| compound | space group | case | functional | result |
|---|---|---|---|---|
| tetragonal Fe₄P₂Sc | P4₂/mnm | - | hybrid DFT (HSE06) | density of states within about 0.4 eV of the Fermi level 0.274 states/eV per atom; spin polarisation near the Fermi level -40.49 %; largest spin moment on one atom 2.963 μB |
| Mg2Cu3Ge | P63/mmc | Fe substituting for Cu, 1 in 18 | DFT (r2SCAN) | density of states within about 0.4 eV of the Fermi level 0.226 states/eV per atom; spin polarisation near the Fermi level -10.71 %; net spin moment of the cell 2.661 μB; largest spin moment on one atom 2.681 μB |